DFT results

crystal & symmetry & case & method & result \\
\hline
Ba2Pd3O5 & Cmmm & at p = 10 GPa & MACE-MPA-0 (machine-learned potential) & average volume per atom 15 A^3/atom \\
CO2-III & Cmce & at p = 6 GPa & rVV10 & min. optical phonon freq. at Γ (imag. as negative) 99.03 1/cm \\
Hf6NO & P-3 & +2% biaxial strain in the (0001) plane & mBEEF & N(E) within ~0.4 eV of EF 0.548 states/eV per atom \\
Ag5Li3 & P4/mmm & (110) biaxial strain, ε = +1% & r²SCAN & lattice parameter a 2.893 angstrom; cell parameter along the c axis 16.90 angstrom; crystal density 6.577 g/cm^3; average nearest-neighbour interatomic distance 2.829 angstrom; minimum first-shell coordination distance d_min of Ag 2.764 angstrom; maximum distance from Ag to its first-shell neighbors 2.936 angstrom \\